Computed values

Compound & Symmetry & System & Theory & Remark & Result \\
\hline
bare anatase TiO2(101) & - & etch step PF3(g) → F (on 1 Ti) + PF2 (on 1 O and 1 Ti) (PF3 breaking its P-F bond), 1.16 nm² cell & transition-state theory on HSE06-D3(BJ)//r²SCAN+rVV10 & not checked against measurements & log10(r/s⁻¹) for barrier crossing per vacant site from the gas at 1 Torr and 25 °C -4.4; log10(r/s⁻¹) for barrier crossing per vacant site from the gas at 1 Torr and 250 °C -2.0; log10(r/s⁻¹) for barrier crossing per vacant site from the gas at 1 Torr and 600 °C -0.6; log10 of the rate constant in s⁻¹ for reaction from the adsorbed state at 25 °C -1.4; log10 of the rate constant in s⁻¹ for reaction from the adsorbed state at 250 °C 4.2; log10 of the rate constant in s⁻¹ for reaction from the adsorbed state at 600 °C 7.2 \\
Sn occupying Mo sites at a symmetric tilt boundary in C11b MoSi$_{2}$ (boundary plane (112), tilt axis [1$\bar{1}$0]) & - & segregant areal density 4.89 nm^-2 & DFT (r2SCAN) & the solute changed the boundary's structure & minimum Sn–Si separation 2.83 angstrom; Bader charge on the tin solute 0.50 e; segregation-induced normal expansion of the grain boundary, relative to the undecorated boundary 0.85 angstrom \\
Si(CH$_{3}$)(OC(CH$_{3}$)(CHC(CH$_{3}$)(O))) on Mo(110) & - & - & optB88-vdW//rev-vdW-DF2 & the same calculation in rev-vdW-DF2 missed its lab check & formation energy relative to CH$_{4}$(g), SiH$_{4}$(g), H$_{2}$O(g) and H$_{2}$(g) 1.60 eV \\
H atom elimination from NH$_{2}$OH upon gas-phase electron capture to leave the HONH⁻ anion & - & parent molecule: hydroxylamine & r²SCAN-D4//ωB97X-D3(BJ) & not checked against measurements & E$_{th}$ (thermochemical, 0 K) 3.50 eV \\
an isolated pair of neutral F and W atoms & - & lowest electronic state found, relative to the separate atoms & scalar-relativistic Hartree-Fock & not checked against measurements; lacks spin-orbit coupling, which matters here & E$_{int}$ at R = 0.8 Å 167.5 eV; E$_{int}$ at R = 0.9 Å 98.76 eV; E$_{int}$ at R = 1 Å 59.02 eV; E$_{int}$ at R = 1.1 Å 35.15 eV; E$_{int}$ at R = 1.2 Å 20.35 eV; E$_{int}$ at R = 1.3 Å 11.18 eV \\
isolated neutral Li–Co diatomic system & - & most stable electronic state found, E = 0 for the dissociated atoms & scalar-relativistic CCSD(T) & not checked against measurements & E$_{int}$ at R = 0.7 Å 60.08 eV; E$_{int}$ at R = 0.8 Å 35.01 eV; E$_{int}$ at R = 0.9 Å 20.79 eV; E$_{int}$ at R = 1 Å 12.90 eV; E$_{int}$ at R = 1.1 Å 8.086 eV; E$_{int}$ at R = 1.3 Å 3.431 eV \\
the aqueous conversion of [BiF3(H2O)2] (distorted square pyramidal, singlet) to [BiF3] (trigonal pyramidal, singlet) & - & balanced by liquid water & ωB97M-V/SMD//B3LYP-D4 with no outer waters & not checked against measurements & standard Gibbs free energy change at 25 °C 0.2 kJ mol⁻¹ \\
gas-phase dissociative ionization e⁻ + AlH2(SiMe3) → AlH(SiMe3)⁺ + H + 2 e⁻ & - & - & ωB97M-V//ωB97X-D3(BJ) & not checked against measurements & E$_{th}$ (thermochemical, 0 K) 9.40 eV \\
Rh & Fm-3m & P trapped at a vacancy, P next to 12 Rh, including the vacancy's formation, P taken from PH3 with release of H2 & RPBE on rescaled r²SCAN geometries & not checked against measurements & heat of solution without zero-point correction -0.06 eV \\
model native oxide of Cu: Cu$_{2}$O(100), bridging OH coverage 5.6 per nm² & - & reaction O-H* + TiCl4 → O-TiCl3* + HCl, 1.43 nm² supercell, gas pressure 10 Pa & transition-state theory on r²SCAN+rVV10 & this method missed its lab check on sticking probabilities; with estimated vibrations & log10 of the reaction probability per surface collision at 250 °C 0.0 \\
gaseous SnH3(iPr) & - & name: trihydrido(isopropyl)tin & r²SCAN-D4//ωB97X-D3(BJ) & not checked against measurements; the ion is at best metastable & EA_ad -0.33 eV; anion vertical electron detachment energy (VEDE) 1.07 eV \\
an O vacancy holding one H in amorphous In-Zn oxide (In:Zn = 1:2) & - & mean over 5 sites with 1 In + 3 Zn around the site & hybrid DFT (HSE06) & a learned potential made the glass; not checked against measurements; in r2SCAN it would probably ionise first at some sites & E$_{a}$,min of the single hop from H on metal to hydroxyl, q = +1 1.06 eV; lowest barrier for a single H hop between metal atoms, charge state +1 1.57 eV \\
Ti–O bond-breaking reaction in the etching of TiO$_{2}$ by aqueous HF$_{2}$⁻ with NH$_{4}$⁺, modeled by the Ti(OH)$_{3}$-OTi(OH)$_{3}$ cluster & - & 3 additional explicit water molecules, 1 M preassociated etchant, incoming ligand binds to the metal first & ωB97M-V/SMD//B3LYP-D4 & this method missed its lab check; includes the metal's uptake of water; the metal may hold too few waters; forms with a further bridge, which can be much lower, were left out & product-complex free energy at 25 °C, referenced to the free reactants -17.0 kJ mol⁻¹ \\
AbA-BcB-AbA-BcB-AbA-stacked 5-layer WS$_{2}$ & - & stacking sequence read from the bottom up, capital letters denote anions & HSE06 on r²SCAN+rVV10 geometries & not checked against measurements & change in average atomic-site electrostatic potential from layer 1 to layer 2 (numbered from the bottom up) -41.2 mV; change in average atomic-site electrostatic potential from layer 2 to layer 3 (numbered from the bottom up) 48.8 mV; change in average atomic-site electrostatic potential from layer 3 to layer 4 (numbered from the bottom up) -48.8 mV; change in average atomic-site electrostatic potential from layer 4 to layer 5 (numbered from the bottom up) 41.2 mV \\
amorphous gallium zinc oxide with an atomic Ga:Zn ratio of 1:2 & - & O atom (bonded to 3 Ga at 1.87 to 1.96 Å), non-defective cell, melt-quench realization 1 & DFT (r2SCAN) & such values missed their lab check; a learned potential made the glass & nuclear quadrupole coupling constant C_Q of ¹⁷O 6.02 MHz; asymmetry parameter of the nuclear quadrupole interaction 0.35 \\
amorphous In-Ga-Zn-O (In:Ga:Zn = 4:1:1) & - & O atom (bonded to 3 In and 1 Zn; 3.37 Å from the defect) at an O vacancy holding one H (charge +1; as H on metal; the missing O was bonded to 3 In and 1 Zn; nearest metals In at 2.0 Å, In at 2.2 Å, Zn at 2.3 Å, In at 2.4 Å and Zn at 3.2 Å) & LAK on r²SCAN geometries & such values missed their lab check; a learned potential made the glass; the sign means little, as η is near 1 & nuclear quadrupole coupling constant C_Q of ¹⁷O 1.58 MHz \\
amorphous In-Ga-Zn-O (In:Ga:Zn = 2:1:3) & - & Zn atom (neighbours O at 1.89, 1.95, 2.05 and 2.13 Å; nearest metal Ga at 2.75 Å; 2.56 Å from the defect) at interstitial H (charge 0; as H on metal; nearest metals Zn at 1.8 Å, Zn at 1.9 Å, Zn at 2.6 Å, Ga at 2.6 Å and Zn at 3.0 Å) & DFT (r2SCAN) & a learned potential made the glass; the structure isn't a minimum in HSE06; this form is never the stable one in HSE06 & site-projected s spin magnetisation (PAW sphere) -0.002 electrons; p-projected spin density integrated over the atomic PAW sphere -0.002 electrons; on-site d spin population (PAW sphere) 0.000 electrons \\
rutile SnO2 & P42/mnm & Ag on Sn's site & hybrid DFT (HSE06) & less sure for a partly filled d or f shell; a charge may not be stable; the host's gap may be too narrow & (-/2-) level relative to the valence band maximum 2.79 eV; (-/2-) level's depth below the conduction band minimum 0.07 eV \\
α-aluminum(III) oxide & - & tungsten at an interstitial site, lowest-energy configuration for each charge state & hybrid DFT (HSE06) & the supercell may bias an open shell's anisotropy; not checked against measurements & minimum principal component of the elastic dipole tensor, charge state +1, Fermi level at the valence band maximum (positive for expansion) 27.3 eV; elastic dipole tensor, middle principal component, q = +1, E$_{F}$ at VBM, positive if the defect expands the lattice 29.9 eV; most positive principal value of the elastic dipole tensor for charge state +1, Fermi level pinned at the VBM (positive for an expansive defect) 38.1 eV \\
the gas-phase dissociative ionization e⁻ + Nb(NtBu)F → Nb(NtBu) + F⁺ + 2 e⁻ & - & - & B2GP-PLYP-D3(BJ)//ωB97X-D3(BJ) & not checked against measurements & E$_{th}$ (thermochemical, 0 K) 23.40 eV \\
a-SiO$_{2}$ with 4.1 OH/nm² & - & etch step (*O)3SiF + H(g) → (*O)2SiF• + *OH (H• breaking the Si-O back bond, from the O side), bonded neighbors of one Si in the initial state: F (1.58 Å), O (1.60 Å), O (1.61 Å), O (1.63 Å), lateral cell area 1.45 nm² & r²SCAN+rVV10 & not checked against measurements; one patch of a glass that a learned potential made; one site of one small amorphous model; the reference surface relaxed to a lower form; the surface is metastable, as it has a lower form & E$_{ads}$ of the reactant prior to reaction (more negative = stronger binding) -0.12 eV; reaction energy referenced to the separated reactants -0.30 eV \\
gas-phase dissociation SeH(NHMe) → SeH + NHMe & - & - & ωB97M-V//ωB97X-D3(BJ) & not checked against measurements & BDE(0 K) 2.15 eV \\
one Mo atom on free-standing monolayer 1T-PtSe2 with one Se vacancy in the upper face & - & - & r²SCAN+rVV10 & not checked against measurements; from below, a trap on the path costs more to leave; assumes that the spin changes freely & through-sheet diffusion barrier from above, starting at the landing site 2.75 eV; through-sheet diffusion barrier from below, starting at the landing site 0.22 eV \\
gas-phase reaction NbCl5(C2H4) → NbCl5 + C2H4 & - & - & PBE0-D3(BJ) & not checked against measurements & bond-breaking enthalpy at 298 K 24.7 kJ mol⁻¹; ΔS$_{rxn}$ at 298 K and 1 bar 143 J/(mol K) \\